Compound  System  Theory  Remark  ⁶⁷Zn NMR quadrupolar coupling parameter C_Q [MHz]  Electric field gradient asymmetry parameter
low-density non-crystalline InGaZnO4 (mass density 4.75 g/cm³)  Zn atom (bonded to 4 O; 3.29 Å from the defect) at an O vacancy (charge +2; the missing O was bonded to 1 In and 3 Zn; nearest metals In at 2.0 Å, Zn at 2.0 Å, Zn at 2.3 Å, Zn at 3.1 Å and Zn at 3.2 Å)  r2SCAN  such values missed their lab check; a learned potential made the glass  -22.2  0.64